Crystal & Space group & System & Functional & Remark & Result \\
\hline
Zn5S2Te3 & I-4m2 & Ga substituting for Zn (next to 4 S), 1 in 15 & r²SCAN & - & computed largest eigenvalue gap in the neighborhood of the Fermi level 1.156 eV; computed energy of the lowest unoccupied state relative to the highest occupied state 0.000 eV \\
Hf$_{6}$TiN$_{7}$ & I4/mmm & - & DFT-LDA & doubtful: it includes the strain energy of another functional's geometry & formation energy per atom -2.18 eV/atom \\
stannite-type SnHgCu₂Te₄ & - & Sc on the Sn site (Sc(Sn)), 1 in 4 & WC & doubtful: it includes the strain energy of another functional's geometry & substitutional energy -1.62 eV \\
MgO & Fm-3m & Cr substituting for Mg, 1 in 27 & HSE & doubtful: it includes the strain energy of another functional's geometry & substitutional energy 2.40 eV \\
tetragonal SnAg₂BeSe₄ & I4̄, no. 82 & - & GGA-PBEsol & - & computed E$_{g}$ (direct) 0.364 eV \\
A15 Ta$_{3}$Au & Pm-3n & Zn$_{Au}$, on 1 of 8 sublattice sites & r²SCAN & - & substitutional energy 0.06 eV \\
CuGeP2 & I-42d & (110) surface, 5.6 Å film & optB88-vdW & - & density of states N(E) averaged over approximately E$_{F}$ ± 0.2 eV 0.677 states/eV per atom \\
(11-20) HfZrCN surface & P3m1 & 6.4 Å thick film & AM05 & - & E$_{vac}$ − E$_{F}$ 2.67 eV \\